Computed values

* LaNb2Ir2 (I4/mmm): DFT-r2SCAN stiffness coefficient c11 248 GPa, stiffness coefficient c12 130 GPa, stiffness coefficient c13 115 GPa, stiffness coefficient c33 190 GPa, stiffness coefficient c44 47.0 GPa, stiffness coefficient c66 67.5 GPa
* AgRhF4 (C2/c): DFT-r2SCAN valence-band hole effective mass at an angle of 8° to a 2.2 m_0, hole effective mass at 8 degrees from the direction perpendicular to the ab plane 6.8 m_0, hole effective mass along the b axis 13 m_0
* K3Ce2NpN6 (C2/m): DFT-r2SCAN Np 6d electron count per atom (filled states) 1.9, occupied Np 6d band centre relative to the VBM -2.57 eV, Np 5f electron count per atom (filled states) 3.7, occupied Np 5f band centre relative to the VBM -1.36 eV, N 2p electron count per atom (filled states) 3.9, occupied N 2p band centre relative to the VBM -1.61 eV
* LaAgTe2 (P21/c): r2SCAN+rVV10 average Bader volume of Ag 21.5 Å3, average Bader volume of La 23.3 Å3, average Bader volume of Te 37.1 Å3
* AmICl (Pnma): r2SCAN+rVV10 E_hull 0.0 meV atom⁻¹, cohesive energy per atom 3.95 eV atom⁻¹, crystal density 7.71 g/cm^3, formation energy E_f calculated with spin–orbit coupling (SOC) -2.062 eV atom⁻¹
* Ti4AuC2Sb (P-6m2), 121Sb nuclear gamma resonance (NGR) spectrum: DFT-r2SCAN antimony isomer shift referenced to InSb -0.16 mm/s, signed quadrupole coupling constant (QCC) of Sb 12.37 mm/s, electric field gradient V_zz at Sb -28.2 ×10²¹ V/m², electric field gradient asymmetry η at the antimony nucleus 0.00
* Mg2AlCr3S8 (R-3m): DFT-HSE06 calculated E_g (direct) 3.14 eV
* LaAs2 (Cc): r2SCAN shifted to the HSE06 gap long-wavelength refractive index 3.91, high-frequency dielectric constant 15.3, n(589 nm) 4.95, long-wavelength Δn 0.136, birefringence at a wavelength of 589 nm 0.520, direct absorption onset at α = 1 μm⁻¹ 1.41 eV